Compound  Symmetry  Functional  Remark  ΔH_mix relative to ZrCo6Ge6 (P6/mmm) and ZrCo6Si6 (P6/mmm) [meV per atom]
ZrCo6Si4Ge2  P3m1  r2SCAN+rVV10  doubtful: it includes the strain energy of another functional's geometry  -3.516